Simulation summary

Q: What does HSEsol give for the (100) facet of calcium cobalt silicide (CaCo2Si2) [I4/mmm, #139] (film 11.5 angstroms in thickness)?
A: The D(E) averaged from about 0.2 eV below to about 0.2 eV above EF is 0.358 states/eV per atom.